compound & symmetry & system & theory & remark & electronic density of states near the Fermi level (within about 0.4 eV) [states/eV per atom] \\
\hline
hexagonal La$_{5}$Pb$_{3}$ & P6$_{3}$/mcm, hexagonal & Pb-site Cd, 16.7% Cd doping & PBEsol & - & 1.235 \\
orthorhombic Mg$_{10}$InAs & Amm2, orthorhombic & Mg-site Cd (site 6 of 7), 10% Cd doping & r2SCAN & - & 0.369 \\
tetragonal ZrMo$_{2}$ & I4$_{1}$/amd, tetragonal & neutral Zr vacancy, biaxially strained by -0.8% in the (001) plane, cell of 24 atoms & LDA & - & 0.856 \\
orthorhombic Ta$_{2}$F & Fmmm, orthorhombic & F-site C, substituted fraction x = 1/12 & PBEsol & - & 0.677 \\
tetragonal LaScSb & I4/mmm, tetragonal & neutral Sc-on-La antisite defect, 30-atom supercell & r2SCAN & - & 1.229 \\
orthorhombic TiIrSi & Pnma, orthorhombic & - & PBE & doubtful: the average over energy may be far from the value at the Fermi level itself, and can even change the other way & 0.635 \\
cubic NiCu$_{2}$Al & F$\bar{4}$3m, cubic & neutral Cu vacancy (next to 4 Cu and 4 Ni), 32-atom supercell & r2SCAN & - & 0.414 \\
A15 Mo3Al & Pm-3n & - & PBE & - & 0.445 \\